When B substituting for Be in α-BeI2 [Ibam] (25% B) is calculated with PBE+D3(BJ) (remark: doubtful), the net magnetic moment of the simulation cell (spin only) is 0.250 μ_B and the maximum local spin moment is 0.079 μ_B. We ran PBE on K2Na3Ag3Se4 [Cm, No. 8] and found that its effective mass of electrons is 0.25 m0.